Formula	System	Method	Remark	Result
the reaction Mo((CH3)3CN)2Cl2(g) + CH3CH(CH3)OH(g) → Mo(s) + 2 CH3C(CH2)CH3(g) + CH3C(CH3)O(g) + H2(g) + N2(g) + 2 HCl(g)	-	r²SCAN+rVV10//rev-vdW-DF2	this method missed its lab check, putting depositions too far uphill	electronic reaction energy 4.03 eV; reaction free energy with each gas at 1 bar (200 °C) -0.18 eV; reaction free energy with each gas at 1 bar (300 °C) -0.92 eV; reaction free energy with each gas at 1 bar (400 °C) -1.66 eV
the gas-phase ion-pair formation e⁻ + As2H4 → AsH2⁺ + AsH2⁻ + e⁻	parent molecule: diarsane	r²SCAN-D4//ωB97X-D3(BJ)	not checked against measurements	thermochemical threshold energy at 0 K 10.50 eV
In/Ta co-substituted Pca2₁ HfO₂ (In on 12.5% of cation sites, Ta on 12.5% of cation sites)	zero stress, one Hf₂₄In₄Ta₄O₆₄ SQS supercell, coherent switching, oxygen moving across the cation planes, Pbcm pathway	r2SCAN	not checked against measurements	switching barrier 167.2 meV per formula unit; energy of the reversed state relative to the start, with the dopants left in place 2.2 meV per formula unit; spontaneous polarization (half the charge switched along c) 70.6 μC/cm²
interstitial H in amorphous Ga2O3	180-atom sample no. 3	HSE06 + transition-state theory with r²SCAN prefactors	a learned potential made the glass; the activation energy is too high, to judge by measurements	log10 of the defect's diffusivity in cm²/s (at 100 °C, Fermi level at the conduction band minimum, with trapping at charge -1) -18.1; log10 of the defect's diffusivity in cm²/s (at 200 °C, Fermi level at the conduction band minimum, with trapping at charge -1) -14.6; log10 of the defect's diffusivity in cm²/s (at 300 °C, Fermi level at the conduction band minimum, with trapping at charge -1) -12.2; log10 of the defect's diffusivity in cm²/s (at 400 °C, Fermi level at the conduction band minimum, with trapping at charge -1) -10.6